OH adsorbed on GaN(0001), with H on three in four of the top Ga atoms, coverage 0.95 per nm², intact by r2SCAN+rVV10 (remark: a self-trapped state could be lower; the gap nearly closes, so it's sensitive to the cell and method; the slab has an unscreened polarization field; at best metastable, as a reacted form is lower in r2SCAN+rVV10; a bond of the surface opens) -> shortest interfacial O-Ga bond, adsorbate O to substrate Ga 1.80 angstrom, maximum adsorption-induced O–H bond length change -0.012 angstrom